Calculated properties

According to transition-state theory with Eckart tunneling on r²SCAN-D4//ωB97X-D3(BJ), the gas-phase ligand exchange WH(CH3)5 + SiH4 → WH2(CH3)4 + SiH3CH3 (remark: not checked against measurements) has a decadic logarithm of the reaction rate constant in cm³ per molecule per second at 100 °C in the high-pressure limit of -19.7, a decadic logarithm of the reaction rate constant in cm³ per molecule per second at 200 °C in the high-pressure limit of -18.6, a decadic logarithm of the reaction rate constant in cm³ per molecule per second at 300 °C in the high-pressure limit of -17.9 and a decadic logarithm of the reaction rate constant in cm³ per molecule per second at 400 °C in the high-pressure limit of -17.4.
According to transition-state theory with Eckart tunneling on r²SCAN-D4//ωB97X-D3(BJ), the protonolysis reaction SiCl$_2$(OCH$_3$)$_2$(g) + CH$_3$OH(g) → SiCl(OCH$_3$)$_3$(g) + HCl(g) (remark: the same calculation in ωB97M-V missed its lab check on rates; part of the path wasn't followed, so the barrier may be higher) has a decadic logarithm of the reaction rate constant in cm³ per molecule per second at 100 °C in the high-pressure limit of -23.3, a decadic logarithm of the reaction rate constant in cm³ per molecule per second at 200 °C in the high-pressure limit of -21.5, a decadic logarithm of the reaction rate constant in cm³ per molecule per second at 300 °C in the high-pressure limit of -20.3 and a decadic logarithm of the reaction rate constant in cm³ per molecule per second at 400 °C in the high-pressure limit of -19.4.
At the transition-state theory with Eckart tunneling on ωB97M-V//ωB97X-D3(BJ) level, the gas-phase addition WO2Cl2 + SiCl(CH3)3 → WO(Si(CH3)3(O))Cl3 (remark: not checked against measurements; may be far slower at low pressure) shows a decadic logarithm of the reaction rate constant in cm³ per molecule per second at 100 °C in the high-pressure limit of -24.4, a decadic logarithm of the reaction rate constant in cm³ per molecule per second at 200 °C in the high-pressure limit of -22.5, a decadic logarithm of the reaction rate constant in cm³ per molecule per second at 300 °C in the high-pressure limit of -21.3 and a decadic logarithm of the reaction rate constant in cm³ per molecule per second at 400 °C in the high-pressure limit of -20.4.
According to transition-state theory with Eckart tunneling on PBE0-D3(BJ)//ωB97X-D3(BJ), the gas-phase oxidative addition WCp2 + SiH4 → WH(SiH3)Cp2 (remark: the same calculation in ωB97M-V missed its lab check on rates; spin-contaminated; needs a change of spin, so may be far slower; another path, which needs no crossing of spins, may set the rate; may be far slower at low pressure; strong spin-orbit coupling is left out) has a log10 of the singlet-channel high-pressure limiting rate coefficient in cm³ molecule⁻¹ s⁻¹ at 100 °C of -16.3, a log10 of the singlet-channel high-pressure limiting rate coefficient in cm³ molecule⁻¹ s⁻¹ at 200 °C of -15.5, a log10 of the singlet-channel high-pressure limiting rate coefficient in cm³ molecule⁻¹ s⁻¹ at 300 °C of -14.9 and a log10 of the singlet-channel high-pressure limiting rate coefficient in cm³ molecule⁻¹ s⁻¹ at 400 °C of -14.5.
At the transition-state theory with Eckart tunneling on r²SCAN-D4//ωB97X-D3(BJ) level, the protonolysis reaction Ga(C$_2$H$_5$)$_2$I(g) + HI(g) → Ga(C$_2$H$_5$)I$_2$(g) + C$_2$H$_6$(g) (remark: the same calculation in ωB97M-V missed its lab check on rates) shows a decadic logarithm of the reaction rate constant in cm³ per molecule per second at 100 °C in the high-pressure limit of -15.2, a decadic logarithm of the reaction rate constant in cm³ per molecule per second at 200 °C in the high-pressure limit of -14.8, a decadic logarithm of the reaction rate constant in cm³ per molecule per second at 300 °C in the high-pressure limit of -14.6 and a decadic logarithm of the reaction rate constant in cm³ per molecule per second at 400 °C in the high-pressure limit of -14.4.
At the transition-state theory with Eckart tunneling on PBE0-D3(BJ)//ωB97X-D3(BJ) (ωB97X-V for some structures) level, the gas-phase abstraction Ru(CH2CHCHCH2)(PhEt) + O → Ru(cyclo[C(CH$_2$CH$_2$)CHCHCHCHCH])(CH$_2$CHCHCH$_2$) + OH (PhEt: ethylbenzene) (remark: not checked against measurements; in ωB97M-V at 300 °C it's limited by collisions, so only an upper bound; overstated, as the saddle lies below the reactants; the pair may be trapped as a complex) shows a decadic logarithm of the reaction rate constant in cm³ per molecule per second at 100 °C in the high-pressure limit of -9.2, a decadic logarithm of the reaction rate constant in cm³ per molecule per second at 200 °C in the high-pressure limit of -9.2, a decadic logarithm of the reaction rate constant in cm³ per molecule per second at 300 °C in the high-pressure limit of -9.2 and a decadic logarithm of the reaction rate constant in cm³ per molecule per second at 400 °C in the high-pressure limit of -9.1.
At the transition-state theory with Eckart tunneling on PBE0-D3(BJ)//ωB97X-D3(BJ) level, the gas-phase protolysis Ru(Me-amd)2(CO)2 + (CH3)2NNH2 → Ru(CH3N(CH3)NH)(Me-amd)(CO)2 + HMe-amd (HMe-amd: N,N'-dimethylacetamidine, Me-amd: N,N'-dimethylacetamidinate) (remark: the same calculation in ωB97M-V missed its lab check on rates; overstated, as the saddle lies below the reactants) shows a decadic logarithm of the reaction rate constant in cm³ per molecule per second at 100 °C in the high-pressure limit of -16.4, a decadic logarithm of the reaction rate constant in cm³ per molecule per second at 200 °C in the high-pressure limit of -14.8, a decadic logarithm of the reaction rate constant in cm³ per molecule per second at 300 °C in the high-pressure limit of -14.3 and a decadic logarithm of the reaction rate constant in cm³ per molecule per second at 400 °C in the high-pressure limit of -14.5.
At the transition-state theory with Eckart tunneling on ωB97M-V//ωB97X-D3(BJ) level, the gas-phase protolysis Pt(MeCp)(CH3)3 + PH3 → Pt(MeCp)(CH3)2(PH2) + CH4 (remark: this method missed its lab check on rates) shows a decadic logarithm of the reaction rate constant in cm³ per molecule per second at 100 °C in the high-pressure limit of -38.0, a decadic logarithm of the reaction rate constant in cm³ per molecule per second at 200 °C in the high-pressure limit of -32.9, a decadic logarithm of the reaction rate constant in cm³ per molecule per second at 300 °C in the high-pressure limit of -29.5 and a decadic logarithm of the reaction rate constant in cm³ per molecule per second at 400 °C in the high-pressure limit of -27.1.